First-principles data

At the rev-vdW-DF2 level, the band of the Si-O stretch of O bonded to Hf and Si (one mode per cell) at the reacting site before the step O-Hf(C5H5)(OH)2* + H2O → O-Hf(OH)3* + CpH (earlier: HfCp(NMe2)3 binds at O-H and loses NMe2 as HNMe2, then H2O replaces the grafted group's NMe2 with OH, releasing HNMe2 (twice)) on hydroxylated α-cristobalite SiO2(101) (single silanols, 4.9 OH/nm²) (simulation cell of 1.6 nm²) (remark: such values missed their lab check in r2SCAN+rVV10) shows a harmonic frequency of 1029 1/cm.